tetragonal Al6 Cu1 Ta1 in P4/mmm, at the lattice parameters of TiTaAl₆ | MS-PBEl | electronic density of states near the Fermi level (within about 0.2 eV): 0.523 states/eV per atom
orthorhombic Hf4 N3 O1 in Cmmm | hybrid DFT (HSE06) | electronic density of states near the Fermi level (within about 0.2 eV): 0.281 states/eV per atom
tetragonal C2 Hf3 N2 Ta1 in P4/mmm | DFT (LDA) | electronic density of states near the Fermi level (within about 0.2 eV): 0.281 states/eV per atom
HfTaTi2N4 in Pmm2, on the lattice of HfZrTi2N4 | DFT (r2SCAN) | electronic density of states near the Fermi level (within about 0.2 eV): 0.413 states/eV per atom